Simulation summary

| formula | symmetry | case | functional | remark | result |
|---|---|---|---|---|---|
| Y2Au2Hg3 | C2/m | - | HSE | - | computed energy band gap 0.00 eV |
| hafnium gallium arsenide (Hf2GaAs3) | #115 | aluminum-for-gallium substitution, 1 out of 8 | AM05 | doubtful: it includes the strain energy of another functional's geometry | energy of substitution 0.06 eV |
| mercury molybdenum oxide (Hg2Mo2O7) | #2 | silver-for-mercury substitution (site 2 of 2), 1 out of 8 | HSE | - | computed largest Eg near the Fermi energy 1.204 eV; computed HOMO-LUMO gap 0.962 eV; total spin moment per cell 1 Bohr magnetons; highest spin magnetic moment among all atomic sites 0.136 Bohr magnetons |
| Al2InP2As | - | thin (100)-oriented layer, about 8 Å thick, orientation given in the ordered crystal's axes, with antimony in place of the outermost arsenic | HSE | - | computed energy band gap 1.28 eV |
| Nb-Mo-Cu-Al compound Nb3MoCu2Al6 | #156 | - | HSE | doubtful: it includes the strain energy of another functional's geometry | formation energy from the elements -0.43 eV atom⁻¹ |
| Ni-Cu compound NiCu3 | #139 | neutral hydrogen interstitial, 32-atom cell, Cu-rich growth conditions | r²SCAN | - | formation energy 0.11 eV |
| layered perovskite SRO214 | - | - | HSE | doubtful: it includes the strain energy of another functional's geometry | formation energy from the elements -2.07 eV atom⁻¹ |
| titanium gallium oxide (Ti3GaO) | #63 | (110) face, 11.8 Å thin film | LDA | - | electron work function 3.53 eV |
| InSn2Sb | I-42d | - | mBEEF | - | DOS near EF (about ±0.2 eV) 0.041 states/eV per atom |
| C15 Co2Ti | #227 | niobium-for-titanium substitution, 1 out of 8 | GGA-PBEsol | - | DOS near EF (about ±0.4 eV) 1.408 states/eV per atom |
| cadmium silicon diarsenide | #115 | - | r²SCAN+SOC | - | DOS near EF (about ±0.4 eV) 0.111 states/eV per atom |
| MnCo5Al4 | P4/mmm | neutral Al vacancy (site 1 of 2), 40-atom cell, from the pure elements | MACE-MPA-0 (machine-learned potential) | - | formation energy 3.29 eV |
| dicadmium stannate | #55 | hydrogen-for-oxygen substitution (4-fold site), 1 out of 16 | GGA-PBEsol | - | energy of substitution 3.78 eV |
| europium(III) vanadate | - | thin (001)-oriented layer, around 11 angstroms thick, outermost oxygen swapped out for selenium | GGA-PBEsol | - | electron work function 4.77 eV |
| yttrium manganese aluminum germanide (Y3MnAl3Ge2) | #189 | neutral yttrium vacancy defect, supercell size: 27 atoms, reference: pure elements | GGA-PBEsol | not the ground state | formation energy 3.46 eV |
| Y-Pt-Ga compound YPt9Ga2 | #123 | neutral platinum vacancy defect (site 1 of 4), 24-site supercell | r²SCAN | - | DOS near EF (about ±0.4 eV) 0.536 states/eV per atom |
| Ta2WMoN4 | P2/m | neutral Ta vacancy (site 2 of 2), 32-atom cell | GGA-PBEsol | - | DOS near EF (about ±0.4 eV) 0.359 states/eV per atom |
| sodium silver thallium fluoride (Na2AgTlF6) | #146 | lead-for-thallium substitution, 1 out of 4 | mBEEF | doubtful: it includes the strain energy of another functional's geometry | energy of substitution -0.74 eV |
| Pu-Ta-Rh compound PuTa2Rh9 | #164 | - | GGA-PBEsol | - | net magnetization 0.26 μB/atom |
| VTiCSi | #25 | - | HSE12s | - | DOS near EF (about ±0.4 eV) 0.449 states/eV per atom |
| InSbTe4(010) surface | #12 | 4.3 Å thin film | HSE | doubtful: this k-mesh is coarse for a metal | CBM depth below vacuum 3.88 eV |
| VTaCSe2 | P3m1 | - | LDA | - | computed energy band gap 0.00 eV |
| La2Rh4AuAs3 | P-4m2 | neutral Rh vacancy (site 3 of 3), 30-atom cell, from the pure elements | PET-MAD-S 1.6 (machine-learned potential) | - | formation energy -0.20 eV |
| W-Co-Cu-Ni compound W2Co3Cu2Ni | #5 | - | r²SCAN | - | DOS near EF (about ±0.4 eV) 0.564 states/eV per atom; mixing energy relative to W2Co3Ni3 and W2Co3Cu3 in the R32 structure -9.278 meV/atom |
| orthorhombic magnesium germanium nitride | #33 | tin-for-germanium substitution, 1 out of 8 | GGA-PBEsol | - | energy of substitution 1.17 eV |
| La3Ag2Zn | - | (110) film, about 11 Å thick ({110} on the underlying cubic axes) | r²SCAN | - | electron work function 2.78 eV |
| Pb2Th2IBr11 | #1 | - | r²SCAN | - | computed energy band gap 3.47 eV |
| Sr-Pt-Sn compound Sr3PtSn3 | #2 | - | r²SCAN | - | DOS near EF (about ±0.4 eV) 0.402 states/eV per atom |
| C49 titanium disilicide | #63 | - | r²SCAN+D3(BJ) | - | DOS near EF (about ±0.4 eV) 0.257 states/eV per atom |
| Y-Au compound YAu2 | #139 | - | r²SCAN | - | DOS near EF (about ±0.2 eV) 0.354 states/eV per atom; Fermi-surface average of vF 6.690 10⁵ m/s |
| SrIn8 | I4/mmm | (100) surface, 4.9 Å film | BEEF-vdW | doubtful: it includes the strain energy of another functional's geometry | surface energy per unit area 0.46 J/m^2 |
| Rh-Sn compound RhSn2 | #140 | - | PBEsol+DMFT | - | long-time d-shell moment in the paramagnet (maximum over sites) 0.049 Bohr magnetons; max. instantaneous d moment 1.153 Bohr magnetons; quasiparticle mass enhancement 1/Z 1.059 |